We ran PBEsol on CsKS (space group P4/nmm) and found that its wavenumber of the lowest-lying optical phonon at the Brillouin zone centre (negative if imaginary) is 44.55 cm⁻¹, its orientationally averaged electronic relative permittivity ε_r,∞ is 3.759, its directionally averaged long-wavelength refractive index is 1.939 and its refractive index difference n_e − n_o is 0.065.
We ran r2SCAN on orthorhombic ordered RbAl0.25Ga0.75Si0.5Ge0.5 (space group Imm2) (+2.4% [001] uniaxial strain, lateral dimensions fixed) and found that its theoretical band gap is 0.31 eV.
We ran optB88-vdW on Ti10CdIn (space group C2/m) (remark: doubtful: it includes the strain energy of another functional's geometry) and found that its enthalpy of formation is -0.03 eV/atom.
When orthorhombic GaO (gallium oxide) (space group Immm) is calculated with PET-OMat-S+D3(BJ) (machine-learned potential), the V/N is 13.7 Å3/atom.